Computed values

formula, symmetry, system, method, remark, result, measured
As4In7P3, #146, "Se at the P position, 1 in 6", HSE06, -, theoretical widest gap near the Fermi level 0.563 eV; theoretical gap between filled and empty levels 0.000 eV, -
NbPd12Al3, P4/mmm, "Zn substituting for Pd (site 2 of 5), 8.33% Zn", vdW-DF-C09, -, density of states within about 0.4 eV of the Fermi level 0.244 states/eV per atom, -
hexagonal GaO3Y, #185, -, vdW-DF-cx, -, theoretical widest gap near the Fermi level 3.074 eV; theoretical gap between filled and empty levels 3.074 eV, -
(010) CdCsF5K2 surface, #71, 9.6 Å film, HSE06, -, theoretical smallest direct gap 5.179 eV, -
NbSbZr, #62, -, r2SCAN, -, lattice constant a 7.374 Å; lattice constant b 3.810 Å; lattice constant c 8.955 Å, -
Hf2ZrNi3Ga3, Amm2, -, r2SCAN, -, formation energy -0.7 eV per atom, -
Pd5SiTi, #123, "neutral missing Pd atom (11-fold site), 28-atom cell", v2-sregTM, -, density of states within about 0.4 eV of the Fermi level 0.573 states/eV per atom, -
AuBaPd2, #166, -, PET-OMat-S (machine-learned potential), -, bulk modulus 50 GPa, -
Ge6TaV2, #21, "Mo at the vanadium position, 1 in 8", r2SCAN, -, lattice constant a 4.878 Å; lattice constant b 8.386 Å; lattice constant c 6.629 Å; mean distance from the doped site to its 10 nearest neighbours 2.743 Å; change in volume per atom 0.360 %, -
(001) O2Sn surface, #62, 5.6 Å film, HSE06, -, surface energy 0.9 J/m², -
Ga2Ru, #70, "Pb at the Ga position, 1 in 32", HSE06, -, theoretical widest gap near the Fermi level 0.493 eV; theoretical gap between filled and empty levels 0.000 eV, undoped Ga2Ru (Fddd): band gap 0.42 eV (thermal gap)
Ba2PdCuN, P4/mmm, "Cl substituting for N, 1 in 6", SCAN+rVV10, -, density of states within about 0.4 eV of the Fermi level 0.264 states/eV per atom, -
Sc3TiIr4, P4/mmm, "(110) surface, 8.7 Å film", PET-MAD-S 1.6 (machine-learned potential), -, surface energy 2.1 J/m², -
BrTeY, #59, "free-standing 2D crystal, 2 layers", HSE06+D3, -, electron affinity 3.9 eV, -
O8P2RbTa, #12, "neutral missing P atom, 36-atom cell, from the pure elements", PBEsol, doubtful, formation energy 11.8 eV, -
NiBiTe, P3m1, -, r²SCAN+rVV10, -, theoretical band gap 0.0 eV, -
(001) Hf5Ru6Ta surface, #71, 20.3 Å film, r²SCAN+SOC, -, work function 4.3 eV, -
C15 Cr2Nb, #227, -, rev-vdW-DF2, -, density of states within about 0.4 eV of the Fermi level 1.158 states/eV per atom, -
BaHfNaNbO6, #216, "W at the Nb position, 1 in 4", HSE06, doubtful, net spin moment of the cell 0.500 μB; largest spin moment on one atom 0.276 μB, -
Au2BiCu4Sn5, #156, "neutral missing Sn atom (site 3 of 5), 36-atom cell, from the pure elements", HSE06, doubtful: it includes the strain energy of another functional's geometry, formation energy 1.2 eV, -
K2IrBr6, Fm-3m, "(111) surface, 17.6 Å film", PBEsol, -, surface energy 0.1 J/m², -
Hg3MgSeTe3, #25, -, MACE-MPA-0 (machine-learned potential), -, bulk modulus 36 GPa, -
VRuCoSi3, R3m, -, rev-vdW-DF2, -, density of states within about 0.4 eV of the Fermi level 0.601 states/eV per atom, -
AlAuCuInTe4, #82, -, PET-OMat-S (machine-learned potential), -, transverse speed of sound in a polycrystal 1.687 km/s; elastic Debye temperature 179.2 K, -